Simulation summary

BeSnP2 in Pna21 | HSE06 | complexity factor of the electrons in HSE06 2.4 | electron mass in HSE06, in the lightest direction 0.27 mₑ | electron mass in HSE06, in the heaviest direction 1.07 mₑ | least vertical distance from the electrons' band to the next, near its edge, in HSE06 0.02 eV | assured complexity factor of the electrons in HSE06 2 | assured density-of-states mass of the electrons in HSE06 0.75 mₑ
BiLiSe₂ in R-3m | HSE06 | complexity factor of the electrons in HSE06 1.2 | electron mass in HSE06, in the lightest direction 0.17 mₑ | electron mass in HSE06, in the heaviest direction 0.84 mₑ | least vertical distance from the electrons' band to the next, near its edge, in HSE06 1.69 eV | assured complexity factor of the electrons in HSE06 1.2 | assured density-of-states mass of the electrons in HSE06 0.26 mₑ
Hg₂P₄SiSn in I-4 | HSE06 | complexity factor of the electrons in HSE06 0.9 | electron mass in HSE06, in the lightest direction 0.09 mₑ | electron mass in HSE06, in the heaviest direction 0.10 mₑ | least vertical distance from the electrons' band to the next, near its edge, in HSE06 0.90 eV | assured complexity factor of the electrons in HSE06 0.9 | assured density-of-states mass of the electrons in HSE06 0.09 mₑ
Al₄P₄SZn in R3m | HSE06 | complexity factor of the electrons in HSE06 3.5 | electron mass in HSE06, in the lightest direction 0.32 mₑ | electron mass in HSE06, in the heaviest direction 0.53 mₑ | least vertical distance from the electrons' band to the next, near its edge, in HSE06 0.56 eV | assured complexity factor of the electrons in HSE06 3.5 | assured density-of-states mass of the electrons in HSE06 0.85 mₑ
AlSSi in R-3m | HSE06 | complexity factor of the electrons in HSE06 4.9 | electron mass in HSE06, in the lightest direction 0.53 mₑ | electron mass in HSE06, in the heaviest direction 0.77 mₑ | least vertical distance from the electrons' band to the next, near its edge, in HSE06 0.32 eV | assured complexity factor of the electrons in HSE06 4.9 | assured density-of-states mass of the electrons in HSE06 1.69 mₑ
HgGa2Si6Se2 in R-3m | HSE06 | complexity factor of the electrons in HSE06 8.7 | electron mass in HSE06, in the lightest direction 0.24 mₑ | electron mass in HSE06, in the heaviest direction 4.66 mₑ | least vertical distance from the electrons' band to the next, near its edge, in HSE06 0.25 eV | assured complexity factor of the electrons in HSE06 8.7 | assured density-of-states mass of the electrons in HSE06 1.46 mₑ
Ga₂Ge₂HgSe₂Si₄ in P-3m1 | HSE06 | complexity factor of the electrons in HSE06 3.4 | electron mass in HSE06, in the lightest direction 0.27 mₑ | electron mass in HSE06, in the heaviest direction 0.27 mₑ | least vertical distance from the electrons' band to the next, near its edge, in HSE06 0.15 eV | assured complexity factor of the electrons in HSE06 0.9 | assured density-of-states mass of the electrons in HSE06 0.15 mₑ
InNSZn in R3m | HSE06 | complexity factor of the electrons in HSE06 0.9 | electron mass in HSE06, in the lightest direction 0.14 mₑ | electron mass in HSE06, in the heaviest direction 0.14 mₑ | least vertical distance from the electrons' band to the next, near its edge, in HSE06 1.82 eV | assured complexity factor of the electrons in HSE06 0.9 | assured density-of-states mass of the electrons in HSE06 0.13 mₑ